First-principles data

bare Pt(111), surface Pt atom (bonded to 9 Pt, and to C of the adsorbate; 0.2 Å above the adsorbate-free surface's top heavy atom) beside the adsorbed product of the step InMe3 → InMe2* + Me*, coverage 0.94 per nm² by r²SCAN ΔSCF on r²SCAN+rVV10 geometries (remark: its lab check passed, but had no case like this; the program warned about the relaxation's electronic state; the product may have lower forms) -> core-level Pt 4f7/2 binding energy (from the Fermi level, calibrated to one measured line) 71.54 eV, core-level Pt 4f7/2 binding-energy shift (relative to the substrate's own line) 0.48 eV, initial-state part of the Pt 4f7/2 shift (relative to the substrate's own line) 0.01 eV, final-state (screening) part of the Pt 4f7/2 shift (relative to the substrate's own line) 0.47 eV